Calculations on Ba2Sb in I4/mmm with r2SCAN+rVV10 yield a K0 of 26 GPa.
With r²SCAN, we obtain for NiIrSi4 in P4/mmm a K0 of 183 GPa.
Calculations on RbIr4GaAl2Ge in I4mm with r2SCAN+rVV10 yield a K0 of 53 GPa.
Calculations on Si3As4O12 in I-43d with r²SCAN yield a K0 of 24 GPa.
Calculations on NdCuCl4 in I41/a with r2SCAN+rVV10 yield a K0 of 59 GPa.
Calculations on GaAsO3 in C2/c with r2SCAN+rVV10 yield a K0 of 65 GPa.
With r2SCAN+D4, we obtain for AuGe16F31 in P1 a K0 of 16 GPa.
With r²SCAN, we obtain for K2CuHgInS4 in C2/c a K0 of 24 GPa.
Calculations on Cu7O4 in R-3m with r²SCAN yield a K0 of 78 GPa.
Calculations on SrLaTe2 in P4/mmm with r2SCAN+rVV10 yield a K0 of 49 GPa.
Calculations on MgAgIn in F-43m with r²SCAN yield a K0 of 59 GPa.
With r²SCAN, we obtain for Ba6La3Cu6Ta3O25 in Pmm2 a K0 of 135 GPa.